Simulation summary

With v2-sregTM, we obtain for substitutional Mn on the Cu site in Mg4AuCu (I422, tetragonal) (sublattice concentration 1/4) a density of electronic states g(E) within roughly 0.4 eV on either side of the Fermi level of 0.414 states/eV per atom, a spin polarization near the Fermi level of -11.27 % and a maximum spin magnetic moment on a single atom of 3.512 μB.

With SOGGA, we obtain for substitutional W on the Sc site (next to 2 As, 3 Sb and 1 Te) in Sc4Sb2AsTe (P2/m, monoclinic) (sublattice concentration 1/16) a density of electronic states g(E) within roughly 0.4 eV on either side of the Fermi level of 0.381 states/eV per atom.